DFT results

Within PET-OMat-S (machine-learned potential), ScY₂Mg (P4mm) is found to have a formation enthalpy of 0.0 eV per atom.
Bi substituting for Ni in L12 PtNi3 (Pm-3m) (1 in 24) was studied in MS-PBEl (remark: doubtful: it includes the strain energy of another functional's geometry), where its energy of substitution equals 1.2 eV.
Mo₄Ti₃ZrGe₄ (Pm) was studied in DFT-PBEsol, where its volume per atom equals 16 Å^3/atom.
Within DFT-PBEsol, the (110) facet of ScRbCs₂F₆ (Fm3̄m) (6.6 Å thin film) is found to have a surface energy of 0.2 J/m^2.